Crystal	Space group	Theory	Magnetization M [μB/atom]
hexagonal NbAuZn	P6₃/mmc, #194	r²SCAN	0.00